Task: estimate the DFT-LDA result for a sheet of Pb2Sn2SeS5.
Answer: E_mix (reference: PbSnSe3 and PbSnS3 sheets of the same type) 10.40 meV/atom